Simulation summary

At the r2SCAN+rVV10 level, a single Zn atom adsorbed on a free-standing 1H-MoS2 monolayer containing one substitutional Re at one Mo site (at its adsorption site) (remark: this method missed its lab check) shows a distance from the sheet's mid-plane of 4.27 Å. According to r2SCAN+rVV10, Li adatom on free-standing graphene with a hexavacancy (one six-membered ring missing) whose 6 rim atoms are replaced by O (at its adsorption site) (remark: this method missed its lab check) has a distance from the sheet's mid-plane of 0.00 Å. According to r2SCAN+rVV10, one Rh atom on free-standing graphene with a six-atom hole (one ring) whose 6 rim atoms each carry one H (at the transition state for passing through) has a distance from the sheet's mid-plane of 0.40 Å, a Bader charge of Rh of 0.24 e, a Hirshfeld moment of Rh of 0.22 μB, a net spin moment of 1 μB, a shortest Rh-H distance of 1.59 Å and a shortest Rh-C distance of 2.02 Å. According to r2SCAN+rVV10, Fe single atom + V_S(top) + V_S(bottom), nearest pair, in free-standing 1T-PtS2 monolayer (at the first-order saddle point of the penetration path) has a distance from the sheet's mid-plane of 0.19 Å, a Bader charge of Fe of 1.09 e, a Hirshfeld moment of Fe of 3.37 μB, a net spin moment of 4 μB, a shortest Fe-S distance of 2.21 Å and a shortest Fe-Pt distance of 2.40 Å. According to r2SCAN+rVV10, one In atom on free-standing pristine monolayer 1T-HfS2 (where it lands) (remark: this method missed its lab check) has a distance from the sheet's mid-plane of 3.48 Å. At the r2SCAN+rVV10 level, one Ta atom on free-standing monolayer 1H-MoS2 with a 21.8° tilt boundary of pentagons and heptagons, with S-S bonds (at its deepest site) shows a distance from the sheet's mid-plane of 0.00 Å, a Bader charge of Ta of 1.66 e, a Hirshfeld moment of Ta of 0.00 μB, a net spin moment of 1 μB, a shortest Ta-S distance of 2.37 Å and a shortest Ta-Mo distance of 2.58 Å. According to r2SCAN+rVV10, free-standing h-BN monolayer with one B vacancy, the 3 atoms bordering it swapped for O, plus one Ni adatom (at its adsorption site) (remark: this method missed its lab check) has a distance from the sheet's mid-plane of 1.71 Å. According to r2SCAN+rVV10, one Sb atom on free-standing graphene with a Stone-Wales defect (where it lands) (remark: this method missed its lab check) has a distance from the sheet's mid-plane of 2.42 Å. At the r2SCAN+rVV10 level, one Mo atom on free-standing monolayer 1H-WS2 with two S vacancies, one in each face and as close as they can be (at the transition state for passing through) shows a distance from the sheet's mid-plane of 0.45 Å, a Bader charge of Mo of 0.17 e, a Hirshfeld moment of Mo of 0.00 μB, a net spin moment of 0 μB, a shortest Mo-W distance of 2.22 Å and a shortest Mo-S distance of 2.65 Å. According to r2SCAN+rVV10, one In atom on free-standing graphene with a four-atom hole (one C and its three neighbours) (where it lands) (remark: this method missed its lab check) has a distance from the sheet's mid-plane of 2.39 Å. At the r2SCAN+rVV10 level, single Zn atom on freestanding graphene with a H-terminated four-atom hole (one C and its three neighbours), one H on each of 6 rim atoms (at the first-order saddle point of the penetration path) shows a distance from the sheet's mid-plane of 1.75 Å, a Bader charge of Zn of 0.23 e, a Hirshfeld moment of Zn of 0.30 μB, a net spin moment of 2 μB, a shortest Zn-C distance of 2.39 Å and a deformation energy of the sheet of 1.30 eV. At the r2SCAN+rVV10 level, one Sn atom on a free-standing 1H-MoSe2 sheet with an isolated Mo vacancy (at its adsorption site) (remark: this method missed its lab check) shows a distance from the sheet's mid-plane of 2.93 Å.